Calculated properties

Task: estimate the binary-encounter-Bethe (BEB) theory on G0W0 levels//ωB97X-D3(BJ) result for gaseous Fe(C4H6)(CO)2 (name: (butadiene)dicarbonyliron) (remark: not checked against measurements; a ground state's spin is unsure).
Answer: total ionization cross section at an incident electron energy of 8 eV 0.0786 Å², total ionization cross section at an incident electron energy of 10 eV 0.701 Å², total ionization cross section at an incident electron energy of 12 eV 1.54 Å², total ionization cross section at an incident electron energy of 15 eV 3.17 Å², total ionization cross section at an incident electron energy of 20 eV 7.03 Å² and total ionization cross section at an incident electron energy of 30 eV 13.3 Å²

Q: What does r2SCAN meta-GGA give for interstitial Mg in zinc-blende ZnS (F-43m) (in the lowest form on its migration path) (remark: a rival form or path lies close; not checked against measurements)?
A: The ΔV_rel (q = +2, EF = EV) is 26.4 Å3 and the ΔV_rel (q = +2, EF = EC) is 45.2 Å3.

Task: estimate the r2SCAN+rVV10 result for the band of the antisymmetric N-H stretch of NH2 bonded to Si (one mode per cell) at the reacting site before the step N-H* + N-HfCl3* → (N)2HfCl2* + HCl (earlier: HfCl4 binds at N-H and loses Cl as HCl) on β-Si₃N₄(0001) (NH₂: 6.0 nm⁻², NH: 6.0 nm⁻²) (computational cell 1.5 nm² in area) (remark: such values missed their lab check in r2SCAN+rVV10).
Answer: harm. freq. 3641 cm-1, 0→1 transition wavenumber (Morse oscillator estimate) 3484 cm-1 and harmonic band position after H → D exchange 2685 cm-1

Task: estimate the DD-r2SCAN result for a pair made of a F interstitial and a Nb atom occupying a Hf lattice site in monoclinic HfO₂ (minimum-energy configuration at every charge state) (remark: the supercell may bias an open shell's anisotropy; not checked against measurements).
Answer: minimum eigenvalue of the elastic dipole tensor P(q = -1), electron chemical potential at the VBM (positive for a defect that expands the host) -0.9 eV, elastic dipole P_mid (intermediate eigenvalue, positive for outward expansion of the crystal), charge -1, EF = VBM 1.9 eV and maximum eigenvalue of the elastic dipole tensor Pij for q = -1 and EF = E_VBM (positive = expansive) 5.7 eV

Q: What does harmonic transition-state theory on RPBE//rev-vdW-DF2 give for the reaction Rh(Me-amd)(CO)2* → Rh(CO)2* + Me-amd* on Rh(111) precovered with 5.1 C2H5 per nm² (1.57 nm² cell, Me-amd: N,N'-dimethylacetamidinate) (remark: any barrier to entering the layer is left out; no saddle, and the path may rise further; may be too fast, as any rise to the separated fragments isn't counted)?
A: The log10 of the reactive uptake coefficient at 300 °C, excluding site blocking by the layer is -43.7.

Q: What does r2SCAN+rVV10//rev-vdW-DF2 give for the reaction SiH3CH3* → SiH2CH3* + H* on Si-terminated IrSi(011) (axes b < a < c) precovered with 8.9 CH3 per nm² (1.57 nm² cell) (remark: the same calculation in rev-vdW-DF2 missed its lab check on clean surfaces' barriers; the layer rearranges into a lower form than its reference; the layer has a lower arrangement that the search missed; counts from the reactant's rearranged layer; the top may be too high, as its layer is in a higher form than the reactant's)?
A: The activation energy (Ea) relative to the adsorbed reactant state is 1.99 eV.

Q: What does r2SCAN meta-GGA give for an In atom (neighbours O at 2.07, 2.13, 2.13, 2.14 and 2.20 Å; nearest metal In at 3.21 Å; 2.72 Å from the defect) at an O vacancy with one H 2.6 Å away (charge 0; as H on metal; the missing O was bonded to 4 In; the metals nearest to the vacant site are In at 2.1 Å, In at 2.2 Å, In at 2.6 Å, In at 2.7 Å and Ga at 3.6 Å) in a-InGaZnO₄ at a low density of 5.53 g/cm³ (remark: not checked against measurements; a learned potential made the glass; this method's Ga and In couplings were 30 to 70% too small in two measured radicals; the isotropic part lacks core polarization; this form is never the stable one in HSE06)?
A: The ¹¹⁵In isotropic hyperfine coupling constant is -16.2 MHz, the ¹¹⁵In hyperfine coupling tensor principal component (smallest in magnitude) is -15.8 MHz, the ¹¹⁵In hyperfine coupling tensor principal component (intermediate in magnitude) is -16.2 MHz and the largest-magnitude principal value of the ¹¹⁵In hyperfine tensor is -16.6 MHz.

Q: What does HSE06 on r2SCAN geometries give for an In atom (bonded to 5 O; 3.56 Å from the defect) at an O vacancy (charge +2; the missing O was bonded to 2 In and 2 Zn; nearest metals Zn at 2.2 Å, In at 2.3 Å, In at 2.5 Å, Zn at 2.5 Å and In at 3.4 Å) in In-Ga-Zn oxide (amorphous, 10:1:1 metal atomic ratio) (remark: such values missed their lab check, which had only other elements; a learned potential made the glass)?
A: The ¹¹⁵In NQCC (C_Q) is -122 MHz.

Task: estimate the r2SCAN with HSE06 band edges result for a Gd atom occupying an Al lattice site in cubic ordered Ga₀.₈₇₅Al₀.₁₂₅As (F4̄3m, cubic) (ordered phase of the alloy).
Answer: stable dopant charge state q (the only one) 0.00 e

Q: What does RPBE on r2SCAN geometries give for Na migration by the vacancy mechanism in Ru2Al3 (I4/mmm) (on Ru's site, paired with a vacancy of Ru, rich limits set by the pure elements or spontaneous vacancies, ignoring other compounds) (remark: the same calculation in r2SCAN missed its lab check; an upper bound; diffusion in real samples may be far faster)?
A: The activation energy of diffusion with equilibrium vacancies, Ru-rich is 4.75 eV and the activation energy of diffusion with equilibrium vacancies, Al-rich is 3.06 eV.

Task: estimate the r2SCAN meta-GGA result for cubic Mo₃Si (Pm3̄n, cubic) (Cr₃Si-type phase, stretched in the [111] direction under uniaxial stress conditions).
Answer: lateral strain in the [11̄0] direction at 15% elongation -3.9 %, lateral strain in the [11̄0] direction at 17.5% elongation -4.5 %, lateral strain in the [11̄0] direction at 20% elongation -5.1 %, lateral strain in the [11̄0] direction at 22.5% elongation -5.8 % and lateral strain in the [11̄0] direction at 25% elongation -6.5 %

Q: What does RPBE on r2SCAN geometries give for Be at an Ta site in a-Ta₃₉Al₁₄N₄₇ (mean across local environments, one per site) (remark: not checked against measurements; a learned potential made the glass)?
A: The substitutional formation energy referenced to bulk Be and bulk Ta is 0.85 eV.

Task: estimate the optB88-vdW on rev-vdW-DF2 geometries result for an ordered monolayer of the amine C8H19N (R-NH2 → RNH2*, R = octyl) on clean Ni(111) (4.81 × 10¹⁴ molecules/cm², 1 per cell) (remark: not checked against measurements; uncertain by about 0.2 μB).
Answer: coating-induced spin moment change of the ferromagnetic slab -0.2 μB per molecule

Task: estimate the HSE06 hybrid DFT result for Co on Ti's site in rutile TiO2 (P42/mnm) (charge +1, spin 1, about C1 symmetry, nucleus: O with 1 Co at 1.81 Å and 2 Ti at 2.21 to 2.23 Å, with the most spin, mean of 2 alike) (remark: this charge is never the stable one).
Answer: ¹⁷O hyperfine coupling (Axx + Ayy + Azz)/3 -28.2 MHz, electron–nuclear dipolar coupling constant T for ¹⁷O (A∥ = A_iso + 2T) -59.4 MHz, quadrupolar coupling constant χ of oxygen-17 -10.8 MHz, asymmetry parameter of the electric-field-gradient (EFG) tensor 0.75, N↑ − N↓ in the atom's Voronoi cell 0.798 electrons and PAW-sphere s spin population of the atom 0.013 electrons

Task: estimate the HSE06 hybrid DFT result for a Sn atom occupying an Y lattice site in C-type Y₂O₃ (6-fold O-coordinated Y site, mean distance 2.28 Å, total magnetic moment 1 μB for q = 0 and 0 μB for q = -1) (remark: one charge is never the lowest (negative U)).
Answer: acceptor level (0/1-) above Ev 3.52 eV and acceptor level (0/1-) below Ec 2.14 eV

Q: What does r2SCAN on r2SCAN+rVV10 geometries give for a C atom (in C16H41HfN4; bonded to 2 H, N and C; C-N 1.47 Å, C-C 1.53 Å) of reacted Hf(NEt2)4 (turned into C16H41HfN4 (with H from the slab, on O)) on a-Al₂O₃ with OH coverage of 7.2 nm⁻² (surface coverage 0.45 nm⁻²) (remark: one small patch, and a learned potential made the glass; the surface is metastable, as it has a lower form; other products may be lower)?
A: The Bader atomic charge q(C) in the electronic ground state is 0.36 e, the Bader charge on core-ionised C, counting the hole's positive charge is -0.74 e and the extra electrons in the adsorbate's Bader volumes with the core hole relative to the ground state (overestimate of charge transfer) is 0.08.

Task: estimate the r2SCAN+rVV10 result for the reaction SiH4(g) → SiH3* + H* (dissociative adsorption) at the two atoms of one dimer (bare Si and bare Si) on otherwise H-covered 3C-SiC(001)-2×1 (slab model with a 1.52 nm² lateral cell).
Answer: d(Si-Si) of the new bond, product 2.37 Å and H-Si bond length of the newly formed bond in the product 1.49 Å

Task: estimate the r2SCAN ΔSCF on r2SCAN+rVV10 geometries result for a Si atom (in Cl3Si; bonded to 3 Cl, and to Ge of the surface) of the adsorbed product of the step Ge-H* + SiCl4 → Ge-SiCl3* + HCl on Ge(100)-(2×1), with one H on each dimer atom (coverage 0.78 per nm²) (remark: its lab check passed, but had no case like this; the product may have lower forms).
Answer: Si 2p3/2 BE (vs. E_vac of the adsorbate-free surface, one-point calibration to experiment) 106.96 eV

Q: What does DFT (PBEsol) give for the band of the antisymmetric C-H stretch of CH3 bonded to In (4 modes per cell) at the reacting site after the step O-SiMe3* + InMe3 → O-InMe2* + SiMe4 (earlier: SiMe3(NMe2) binds at O-H and loses NMe2 as HNMe2) on α-cristobalite SiO2(101) with 4.9 single silanols per nm² (1.6 nm² cell) (remark: such values missed their lab check in r2SCAN+rVV10; another conformer than in r2SCAN+rVV10; the product may have lower forms)?
A: The intensity-weighted band center in the harmonic approximation is 3069 cm-1.

Q: What does HISS give for the C vacancy (V_C) near the SiO₂/4H-SiC(112̄0) interface (2.3 Å into the 4H-SiC from interface 1, at a site bonded to 4 Si, Fermi level at the VBM of 4H-SiC, against graphite) (remark: one site in one model; not checked against measurements)?
A: The defect formation energy in charge state +2 is 1.38 eV.

Q: What does BEEF-vdW on rev-vdW-DF2 geometries give for an ordered monolayer of the thiol C7H8S (R-SH → RS* + ½ H2, R = benzyl) on clean Cu(100) (4.51 × 10¹⁴ molecules/cm², 2 per cell) (remark: not checked against measurements; without the metal adatoms that real thiolates bind)?
A: The reaction energy per molecule relative to the uncoated surface and gas-phase molecules (negative = favorable) is -1.23 eV.

Q: What does r2SCAN+rVV10 on rescaled r2SCAN geometries give for Cl trapped at a vacancy in W (Pm-3n) (the lowest of the inequivalent W sites, vacancies in equilibrium, under 1 bar of Cl2, if no compound forms) (remark: not checked against measurements)?
A: The log10 of the chlorine solubility (atoms per host atom) at 100 °C is -63.7, the log10 of the chlorine solubility (atoms per host atom) at 400 °C is -37.1 and the log10 of the chlorine solubility (atoms per host atom) at 800 °C is -24.7.

Q: What does rev-vdW-DF2 give for inward H diffusion at the C54 TiSi₂(131) surface with Si/Ti termination (axes a < b < c, 1.4 H atoms/nm², from the most stable surface site to the most stable site at most 2.15 Å below the surface) (remark: not checked against measurements)?
A: The overall classical barrier height (ZPE excluded) is 0.89 eV, the ZPE-corrected barrier minus uncorrected barrier is -0.04 eV and the rate prefactor ν at 300 °C is 1e+13 s⁻¹.

Task: estimate the r2SCAN+rVV10 on rescaled r2SCAN geometries result for I trapped at a vacancy of O in IrO2 (P42/mnm) (I next to 4 Ir and 6 O, including the vacancy's formation, I taken from I2 gas, removed O referred to the pure element) (remark: not checked against measurements).
Answer: energy of solution ΔE_sol (ZPE not included) 7.37 eV and impurity solution energy after r2SCAN zero-point correction 7.41 eV

Task: estimate the G0W0@ωB97X-D3(BJ)//ωB97X-D3(BJ) result for gaseous BMe(OtBu) (name: (tert-butoxo)(methyl)boron) (remark: not checked against measurements).
Answer: negative of the energy of occupied level 13 relative to vacuum, counted from the highest, degenerate levels grouped 15.8 eV, negative of the energy of occupied level 14 relative to vacuum, counted from the highest, degenerate levels grouped 16.8 eV, negative of the energy of occupied level 15 relative to vacuum, counted from the highest, degenerate levels grouped 19.5 eV, negative of the energy of occupied level 16 relative to vacuum, counted from the highest, degenerate levels grouped 22.6 eV, negative of the energy of occupied level 17 relative to vacuum, counted from the highest, degenerate levels grouped 25.5 eV and negative of the energy of occupied level 18 relative to vacuum, counted from the highest, degenerate levels grouped 31.6 eV

Q: What does HSE06 hybrid DFT give for a regular Si atom (as a self-trapping site) near the interface of SiO2 on Si3N4 (2.4 Å into the amorphous Si3N4 from interface 1, at a site bonded to 4 N) (remark: one site in one model; the glass itself may hold the carrier; this method missed its lab check)?
A: The trap energy ET − EV for the -1/-2 transition, with respect to the a-Si₃N₄ valence band is 4.19 eV, the EC − Et (-1/-2, a-Si₃N₄) is 0.25 eV, the trap energy ET − EV for the -1/-2 transition, with respect to the a-SiO₂ valence band is 6.61 eV and the EC − Et (-1/-2, a-SiO₂) is 0.86 eV.

Task: estimate the harmonic transition-state theory on rev-vdW-DF2 result for the reaction Al(N(CH3)2)2Br* → Al(N(CH3)2)Br* + N(CH3)2* on Al-terminated D023-ZrAl3(110) (remark: this method missed its lab check on barriers).
Answer: lg(k_fwd/s⁻¹) at 200 °C 6.4, lg(k_fwd/s⁻¹) at 300 °C 7.6, lg(k_fwd/s⁻¹) at 400 °C 8.5, log10 of the reverse rate constant in s⁻¹ at 300 °C, per site at unit coverages 3.8 and reactive sticking coefficient at 300 °C (log10) 0.0

Task: estimate the r2SCAN meta-GGA result for layered hexagonal BeO alloyed with Mg (4.17% of the cation sublattice), flat layers imposed (zero stress, one Be₄₆Mg₂O₄₈ special quasirandom structure (SQS)) (remark: not checked against measurements).
Answer: a-axis length 2.709 Å and lattice parameter c 5.283 Å

Q: What does G0W0@ωB97X-D3(BJ)//ωB97X-D3(BJ) give for gaseous Se(SiMe3)F (name: fluoro(trimethylsilyl)selenium) (remark: not checked against measurements)?
A: The negative of the energy of occupied level 12 relative to vacuum, counted from the highest, degenerate levels grouped is 21.7 eV, the negative of the energy of occupied level 13 relative to vacuum, counted from the highest, degenerate levels grouped is 22.5 eV, the negative of the energy of occupied level 14 relative to vacuum, counted from the highest, degenerate levels grouped is 23.5 eV and the negative of the energy of occupied level 15 relative to vacuum, counted from the highest, degenerate levels grouped is 35.8 eV.

Task: estimate the r2SCAN meta-GGA result for an O atom (neighbours Ga at 1.86 Å (which has 4 O), Zn at 1.99 Å (4 O), Zn at 1.99 Å (2 O), Zn at 2.14 Å (5 O); 3.02 Å from the defect) at an O vacancy holding one H (charge 0; as H on metal; the missing O was bonded to 2 Ga and 1 Zn; nearest metals Ga at 1.7 Å, Zn at 2.0 Å, Ga at 2.9 Å, Zn at 3.0 Å and Zn at 3.3 Å) in amorphous Ga-Zn oxide (Ga:Zn = 1:5) (remark: not checked against measurements; a learned potential made the glass; it may ionize in a larger cell; this form is never the stable one in HSE06).
Answer: ¹⁷O a_iso -68.9 MHz, smallest-magnitude principal value of the ¹⁷O hyperfine tensor -62.9 MHz, ¹⁷O HFC tensor principal value of intermediate magnitude -63.1 MHz and principal ¹⁷O hyperfine coupling constant of largest magnitude -80.8 MHz

Task: estimate the DD-r2SCAN result for Zn on Si's site next to interstitial Cr in diamond cubic Si (Fd-3m) (in its lowest form at each charge).
Answer: donor level (1+/0) above Ev 0.42 eV, pressure coefficient of ε(+1/0) − EV 0 meV/GPa and rate of change with pressure of EC − ET for the (+1/0) level -17 meV/GPa

Task: estimate the LAK on r2SCAN geometries result for an O atom (bonded to 2 In and 1 Zn; 3.56 Å from the defect) at interstitial H (charge +1; as a hydroxyl; nearest metals Ga at 2.4 Å, In at 2.6 Å, Zn at 2.9 Å, In at 3.1 Å and In at 3.2 Å) in amorphous In-Ga-Zn oxide (In:Ga:Zn = 5:1:6) (remark: such values missed their lab check; a learned potential made the glass).
Answer: ¹⁷O quadrupolar coupling constant C_Q 4.37 MHz